Si(111) covered by B4C(010) was studied in r²SCAN+rVV10, where its closest atomic contact across the interface equals 1.91 angstrom.